DFT results

Formula, Space group, Case, Method, Result
SnZrO4, P21/c, -, DFT-r2SCAN, VRH shear modulus G 95.97 GPa; E_Hill 249.9 GPa; VRH Poisson's ratio 0.302; longitudinal sound speed in the polycrystalline material 7.482 km/s; shear sound speed (polycrystalline) 3.985 km/s
Sn2HgZnO6, R3, -, SevenNet-l3i5+D3(BJ) (machine-learned potential), second-order elastic constant C44 64.69 GPa; VRH Poisson's ratio 0.316; longitudinal sound speed in the polycrystalline material 5.599 km/s; shear sound speed (polycrystalline) 2.902 km/s; Debye characteristic temperature from elastic data 418.4 K
hafnium triselenide, P21/m, -0.5% (001) biaxial strain, HSE06+D3(BJ), mean atomic volume 21.8 Å3/atom
InAlS2, C2/c, on the lattice of InAlSe2, HISS, computed smallest valence-to-conduction band gap at the same k-point 1.825 eV
Nb2TaSiC4, P3m1, -, DFT-PBEsol, ΔEf 0.08 eV/atom
SrZnC2O6, R-3, "+1.5% biaxial strain in the (10-10) plane, other dimensions held", SevenNet-l3i5+D3(BJ) (machine-learned potential), strain-induced change in total energy 2.979 meV per atom; direction-averaged in-plane stress σip (positive for tension) 2.598 GPa
SnHfO3, R3m, -, DFT-PBEsol, shear sound speed (polycrystalline) 2.588 km/s; Debye characteristic temperature from elastic data 356.1 K
Ge3Si7, Imm2, +1% axial strain in the [010] direction, Tersoff (force field), mean atomic volume 20.9 Å3/atom